{"formula": "AlEt3 adsorbed on bare bixbyite Y2O3(111)", "case": "0.52 intact molecules per nm²", "xc": "r2SCAN+rVV10", "shortest bond from adsorbate C to surface Y [Å]": 2.78, "shortest bond from adsorbate Al to surface O [Å]": 1.80, "largest change in Al-C bond length on adsorption [Å]": 0.096, "largest change in C-H bond length on adsorption [Å]": 0.014}
{"formula": "clean β-Ga2O3(010) surface", "case": "C atom (in C3H9Si; bonded to 3 H and Si; one of 3 alike) of reacted SiHMe3 (split into C3H9Si (on O) and H (on Ga)), θ = 0.73 nm⁻²", "xc": "r2SCAN on r2SCAN+rVV10 geometries", "remark": "the surface is metastable, as it has a lower form; other products may be lower", "Bader charge of C (ground state) [e]": -0.78, "Bader charge of C (with the core hole, counting its charge) [e]": -1.41, "adsorbate's gain of Bader electrons with the core hole (which overstates the charge transfer)": 0.09, "range of the initial-state C 1s shifts over the like atoms (highest less lowest) [eV]": 0.30}
{"formula": "protolytic elimination of HCl from MoOCl4 + CH3CH2OH to form MoO(CH3CH2O)Cl3 in the gas phase", "xc": "transition-state theory with Eckart tunneling on PBE0-D3(BJ)//ωB97X-D3(BJ)", "remark": "the same calculation in ωB97M-V missed its lab check on rates", "log10 of the rate constant in cm³ molecule⁻¹ s⁻¹ (100 °C, high-pressure limit)": -14.8, "log10 of the rate constant in cm³ molecule⁻¹ s⁻¹ (200 °C, high-pressure limit)": -14.8, "log10 of the rate constant in cm³ molecule⁻¹ s⁻¹ (300 °C, high-pressure limit)": -14.8, "log10 of the rate constant in cm³ molecule⁻¹ s⁻¹ (400 °C, high-pressure limit)": -14.7}
{"formula": "reaction TiCpCl3* + H* → TiCl3* + CpH* on Si-terminated C54-TiSi2(111) precovered with 13.9 H per nm²", "case": "A = 1.36 nm²", "xc": "RPBE//rev-vdW-DF2", "remark": "the surface itself rearranges; the barrier may be too high, as the path starts above the reactants' lowest state; the layer rearranges into a higher form than its reference, and a lower one may exist; may include a further rebuilding of the surface; only an estimate, as no saddle converged; further bonds break past the saddle", "activation barrier from the separately adsorbed reactants [eV]": 4.56}